DFT results

Task: estimate the r²SCAN on HSE06 geometries result for an Y–Ti defect pair (YHf–TiHf) in HfZrO₄ [Pc] (polar orthorhombic phase, Hf and Zr in alternate (001) planes, charge 0, spin 1/2, about C1 symmetry, nucleus: Ti with 7 O at 1.87 to 2.35 Å, part of the defect, 2.14 Å from the atom with the most spin) (remark: transition-metal guests' couplings missed their lab check; a lower, rearranged state exists; the orbital term is left out, and may be large; in a test radical the isotropic part was over 25% off the all-electron value).
Answer: ⁴⁷Ti anisotropic hyperfine coupling b (A∥ = a + 2b) -0.18 MHz

Q: What does PBEsol on HSE06 geometries give for a Ti–P defect pair (TiSi–PC) in 4H-SiC (4H polytype, charge 0, spin 1/2, on the quasi-cubic site of C and the quasi-cubic site of Si, about Cs symmetry, nucleus: Ti with 4 C at 1.97 to 2.40 Å, 1 P at 2.36 Å and 1 Si at 2.63 Å, part of the defect and with the most spin) (remark: transition-metal guests' couplings missed their lab check; not fully relaxed; the orbital term is left out, and may be large)?
A: The ⁴⁷Ti anisotropic hyperfine coupling b (A∥ = a + 2b) is 7.87 MHz.